Simulation summary

the reaction SiF4* → SiF3* + F* on Si-terminated hexagonal MoSi2(10-11)
functional: r²SCAN+rVV10//rev-vdW-DF2
remark: not checked against measurements
ΔrE for separately adsorbed species: -0.29 eV

gas-phase reaction CH2CO → CH2 + CO
functional: ωB97M-V//PBE0-D3(BJ)
remark: not checked against measurements
reaction enthalpy at 298 K: 337.6 kJ mol⁻¹

elemental silicon-I, O–Au defect pair (O_i–Au_Si), charge +1, Cs symmetry, local vibrational mode: the highest of 2, an asymmetric Si-O-Si stretch
functional: RPBE at r²SCAN's lattice
harmonic vibrational frequency (64-site supercell, single k-point): 1030 1/cm

saddle point for the gas-phase SiCl4 + HI → SiCl3I + HCl protonolysis reaction, singlet PES
functional: ωB97X-D3(BJ)
Si···Cl separation in the bond undergoing cleavage: 2.31 angstrom
Mayer bond index of the breaking Si···Cl bond: 0.70
H···I separation in the bond undergoing cleavage: 2.01 angstrom
Mayer bond index of the breaking H···I bond: 0.35
r_Si–I (forming bond): 2.73 angstrom
Mayer bond order of the forming Si-I bond: 0.73

the reaction NH3* + Cl* → NH2* + HCl* on Co(0001)
functional: optB88-vdW//rev-vdW-DF2
remark: not checked against measurements
ΔrE for separately adsorbed species: 1.74 eV

Mg_Ga substitutional defect at the 180° DW on (10-10) in wz-GaN, IDB* boundary (zigzag), defect carrying charge -1, sheet density of one defect per 197 Å²
functional: r²SCAN+rVV10
distance from Mg to its nearest bonded neighbor at the lowest-energy domain-wall site: 2.01 angstrom
QB(Mg), lowest-energy site at the wall: 1.70 e
shortest Mg bond length in the preferred domain: 2.03 angstrom
Bader charge on Mg in the energetically favored domain: 1.70 e

*CCCHO → *CCCO + *H over Rh(211)
functional: r²SCAN+rVV10//rev-vdW-DF2
remark: the same calculation in rev-vdW-DF2 missed its lab check; the slab's lower magnetic state isn't used
forward barrier Ea,fwd, referenced to the adsorbed reactant: 0.47 eV

an isolated pair of neutral B and Tl atoms, lowest electronic state found
functional: scalar-relativistic r²SCAN
E(HOMO) at a distance of 1.8 Å: -5.23 eV
E(HOMO) at a distance of 2 Å: -4.92 eV